Computed values

formula, symmetry, theory, remark, formation enthalpy [eV/atom]
HgLi8, I4/mmm, DFT-LDA, doubtful: it includes the strain energy of another functional's geometry, -0.16
Sr2Ni4Mg3Zn3, P6/mmm, HSE06 hybrid DFT, doubtful: it includes the strain energy of another functional's geometry, -0.11
HgSr2Ge, Pm-3m, revTPSS, -, -0.56
Sc5Ga3N8, Cmm2, mBEEF, doubtful: it includes the strain energy of another functional's geometry, -1.30
Ag6TiY2, P6/mmm, DFT (PBEsol), -, -0.10
VSb3Se8, R-3m, r2SCAN+D3(BJ), -, -0.39
Lu6NiIn2, P-62m, DFT (PBEsol), -, -0.34
HgMg3N2O, P4/mmm, DFT (PBEsol), -, -1.00
Zn2Hg4MgS7, Imm2, PBEsol+D3, doubtful: it includes the strain energy of another functional's geometry, -0.63
Pt5NiAl6, Cmmm, r2SCAN meta-GGA, -, -0.95
SbTeO, I4/mmm, DFT (PBEsol), -, -0.59
BiCs3O4, Imm2, BEEF-vdW, -, -1.33
C15 PuNi2, Fd-3m, r2SCAN meta-GGA, -, -0.30
C20H8Cl2Mn2O8S2, P-1, rVV10, -, -0.45
Ga2Sr, P6/mmm, DFT (PBEsol), -, -0.52
Ti3Pt2Si4, P3m1, r2SCAN+rVV10, -, -0.49